Calculated properties

Calculations on SnSiC2 (space group P-4m2, tetragonal) with WC (remark: doubtful: it includes the strain energy of another functional's geometry) yield a ΔE_mix vs. F-43m SnC and F-43m SiC of 100.7 meV per atom.